First-principles data

- P₂SeS₄ [C2]: DFT (r2SCAN) shear elastic modulus 9 GPa, E-modulus 21 GPa